Computed values

transition-state theory on ωB97M-V//r2SCAN+rVV10 predicts that bis(ethylcyclopentadienyl)ruthenium adsorbed on a full inhibitor layer of butyltrihydroxysilane (bound by Si(nBu)(OH)3 → SiC4H11O3* + H*; 2.8 per nm²) on methylated amorphous SiO2 with 2.8 × 10¹⁴ Si-CH3/cm² and 1.4 × 10¹⁴ OH/cm² (SiOCH model) (1.45 nm² periodic slab, gas held at 10 Pa) (remark: not checked against measurements; one patch of a glass that a learned potential made; the slab may have a lower form; with estimated vibrations) has a log10(equilibrium coverage) of the molecularly adsorbed species at 250 °C, as a fraction of sites and with reactions neglected of -6.5.